Computed values

With MVS, we obtain for the (11-20) surface of NaHS (R3m) (19.9 Å film) an ionization potential of 5.81 eV.